SnGe2SiO8 in Imm2 | r²SCAN | lattice constant a: 6.238 Å | lattice constant b: 6.356 Å | lattice constant c: 5.835 Å
Co₂NiSi₆ in P3̄m1 | PW91 | density of states within about 0.4 eV of the Fermi level: 0.234 states/eV per atom